Computed values

monoclinic La<sub>3</sub>Cu<sub>2</sub>Zn<sub>7</sub> in C2/m, substitutional Ni on the Cu site (NiCu), on 1 of 6 sublattice sites | HISS | electronic density of states near the Fermi level (within about 0.4 eV): 0.492 states/eV per atom